Compound & Space group & System & Theory & Remark & Result \\
\hline
Co$_2$Ga$_3$Ti & Cmcm & - & GGA-PBEsol & doubtful: the average over energy may be far from the value at the Fermi level itself, and can even change the other way & density of states within about 0.4 eV of the Fermi level 0.762 states/eV per atom \\
rock salt CZr & - & point defect S$_{\mathrm{C}}$, 1 in 16 & PET-OMat-S (machine-learned potential) & - & substitution energy -1.37 eV \\